Computed values

HSE06@PBE run on GaF3 (R-3c), S substituting for F, 4.17% S (remark: doubtful) finished: calculated largest energy gap near the Fermi level = 2.935 eV; vs experiment: undoped GaF3 (R-3c): band gap = 9.8 eV
r2SCAN meta-GGA run on bct In, (100)-oriented surface, t_film = 10.1 Å finished: density of states within about 0.2 eV of the Fermi energy = 0.469 states/eV per atom
SCAN run on ClOY (P4/nmm, no. 129), (101)-oriented surface, t_film = 6.6 Å (remark: doubtful: it includes the strain energy of another functional's geometry) finished: surface energy = 0.8 J m⁻²
DFT (PBEsol) run on Pd2Pt3 (C2/m, no. 12), (100)-oriented surface, t_film = 12.0 Å finished: density of states within about 0.2 eV of the Fermi energy = 1.788 states/eV per atom